Calculated properties

Within r2SCAN, Na on Cd's site at the perfect screw dislocation in CdTe (F-43m) (Burgers vector 1/2⟨110⟩, line along ⟨110⟩, core structure: shuffle set, in the middle of a six-membered ring, one defect per 18.5 Å of line) (remark: not checked against measurements) is found to have a (+1/-1) transition level above the bulk valence band maximum for the defect at the dislocation core of 0.27 eV.
Within r2SCAN, As_Si at the 90° Shockley partial in Si (#227) (Burgers vector 1/6⟨112⟩, line along ⟨110⟩, glide plane (111), core structure: glide set, with the single-period reconstruction, one defect per 15.4 Å of line) (remark: not checked against measurements) is found to have a (+1/0) transition level above the bulk valence band maximum for the defect at the dislocation core of 0.37 eV.
Within r2SCAN, O_i at the Si-terminated core of the 30° Shockley partial of a basal-plane dislocation in SiC (#186) (4H polytype, Burgers vector 1/3⟨1-100⟩, line along ⟨11-20⟩, glide plane (0001), core structure: glide set, with its core atoms paired along the line, one defect per 12.3 Å of line) (remark: not checked against measurements) is found to have a bulk defect level (0/-2) above Ev of 2.03 eV.
Within r2SCAN, substitutional C on the As site at the Ga core of the vacancy Frank partial in GaAs (#216) (1/3⟨111⟩ partial dislocation, line along ⟨110⟩, fault in the (111) plane, core configuration of lowest energy found, periodic images of the defect 16.0 Å apart along the line) (remark: not checked against measurements; includes the potential of a charged line, which depends on the cell) is found to have a (+1/-1) transition level above the bulk valence band maximum for the defect at the dislocation core of 0.23 eV.
Lithium on the gallium sublattice at a threading edge dislocation with b = 1/3⟨11-20⟩ in GaN (#186) (Burgers vector 1/3⟨11-20⟩, line along [0001], glide plane (1-100), core structure: 5/7 ring, one defect per 10.4 Å of line) was studied in r2SCAN (remark: not checked against measurements), where its bulk defect level (0/-1) above Ev equals 0.25 eV and its bulk defect level (-1/-2) above Ev equals 0.73 eV.
Ti on C's site at the 30° Shockley partial in C (Fd-3m) (Burgers vector 1/6⟨112⟩, line along ⟨110⟩, glide plane (111), core structure: glide set, with its core atoms paired along the line, one defect per 10.1 Å of line) was studied in r2SCAN (remark: not checked against measurements), where its (0/-1) transition level above the bulk valence band maximum for the defect at the dislocation core equals 3.22 eV, its (-1/-2) transition level above the bulk valence band maximum for the defect at the dislocation core equals 3.77 eV and its bulk defect level (0/-1) above Ev equals 3.73 eV.
Within HSE06 on r2SCAN geometries, iron on the aluminum sublattice at the Al-core 90° Shockley partial dislocation in AlAs (#216) (Burgers vector 1/6⟨112⟩, line along ⟨110⟩, glide plane (111), core structure: glide set, with the double-period reconstruction, one defect per 16.1 Å of line) (remark: not checked against measurements; includes the potential of a charged line, which depends on the cell) is found to have a (+1/0) transition level above the bulk valence band maximum for the defect at the dislocation core of 1.32 eV and a (0/-1) transition level above the bulk valence band maximum for the defect at the dislocation core of 1.46 eV.
Be on B's site at the perfect screw dislocation in BN (F-43m) (Burgers vector 1/2⟨110⟩, line along ⟨110⟩, lowest core structure found, one defect per 10.2 Å of line) was studied in r2SCAN (remark: not checked against measurements), where its bulk defect level (0/-1) above Ev equals 0.18 eV.
Within r2SCAN, silicon on the phosphorus sublattice at the P-core 30° Shockley partial dislocation in AlP (#216) (Burgers vector 1/6⟨112⟩, line along ⟨110⟩, glide plane (111), core structure: glide set, with its core atoms paired along the line, one defect per 15.5 Å of line) (remark: not checked against measurements) is found to have a bulk defect level (+1/0) above Ev of 0.05 eV and a bulk defect level (0/-1) above Ev of 0.49 eV.